Calculated properties

According to HSE06 hybrid DFT, orthorhombic V10SrO15 (#64) has an optical dielectric constant of 7.02, a refraction index of 2.65, an optical birefringence of 0.773, a reflectivity below the band gap of 0.204 and an electronic polarizability of 44.3 Å³ per formula unit.
At the r2SCAN meta-GGA level, NaBa3PdO6 (R-3c) shows a √⟨u_c²⟩ of Na at 298 K of 0.090 Å, an rms displacement of Na perpendicular to c at 298 K of 0.107 Å, a √⟨u_c²⟩ of Ba at 298 K of 0.085 Å, an rms displacement of Ba perpendicular to c at 298 K of 0.083 Å, a √⟨u_c²⟩ of Pd at 298 K of 0.063 Å and an rms displacement of Pd perpendicular to c at 298 K of 0.063 Å.